{"formula": "MnAuO3 (100)", "sg": "P2_1/m", "case": "8.9 Å thick layer", "xc": "HSE", "remark": "not the ground state; doubtful: it includes the strain energy of another functional's geometry", "surface energy [J/m²]": 1.4}
{"formula": "La2AlSi (100)", "sg": "P2_1/m", "case": "11.7 Å thick layer", "xc": "AM05", "remark": "doubtful: it includes the strain energy of another functional's geometry", "surface energy [J/m²]": 1.2}